First-principles data

Formula; Symmetry; System; Functional; Result
hexagonal InGaO3; P63/mmc; Lu substituting for In, 1 in 6; HSE; "a 3.336 Å; unit-cell edge length c 12.00 Å; average nearest-neighbor distance at the 6-coordinate dopant site 2.238 Å; volume change per atom 0.750 %"
delafossite YCuO₂; R3̄m, #166; substitutional H on the O site, 1 in 14; r²SCAN; "a 3.570 Å; unit-cell edge length c 16.62 Å; mean separation between the doped site and its nearest neighbour (NN) 1.503 Å; volume change per atom -0.165 %"
Sc₇Ge₂Te₂; Imm2, #44; -; r²SCAN; "a 4.004 Å; lattice parameter b 13.87 Å; unit-cell edge length c 8.870 Å; mass density 4.821 g/cm3; average distance from each atom to its closest neighbor 2.798 Å; closest atom–atom distance 2.720 Å"
NaLiZnO₂ (sodium lithium zinc oxide); P3m1, #156; substitutional Mg on the Na site, 1 in 9; r²SCAN; "a 3.286 Å; unit-cell edge length c 5.712 Å; average nearest-neighbor distance at the 9-coordinate dopant site 2.377 Å; volume change per atom -0.139 %"
barium carbonate; Ama2, #40; -; GGA-PBEsol; "a 9.266 Å; lattice parameter b 7.076 Å; unit-cell edge length c 4.868 Å"
K₃Cu₃As₂ (potassium copper arsenide); R3̄m, #166; -; r²SCAN; "a 5.742 Å; unit-cell edge length c 20.53 Å"
Fe-Co compound FeCo₇; P6̄m2, #187; substitutional Al on the Co site (site 3 of 4), 14.3% Al; r²SCAN; "a 2.530 Å; unit-cell edge length c 16.28 Å; average nearest-neighbor distance at the 12-coordinate dopant site 2.532 Å; volume change per atom 4.270 %"
ordered Hf₀.₅Zr₀.₅SnS₄; C2/m, #12; -; r²SCAN; "a 12.84 Å; lattice parameter b 7.345 Å; unit-cell edge length c 7.351 Å"